Calculated properties

[r²SCAN+rVV10] CuSi2AsP2 (#9): volume = 18.6 Å³ per atom
[r²SCAN+rVV10] K3BH4 (#156): volume = 27.6 Å³ per atom
[r2SCAN] CaRh2Si2 (#139): volume = 16.6 Å³ per atom
[r2SCAN] KGaSnO4 (#26): volume = 12.0 Å³ per atom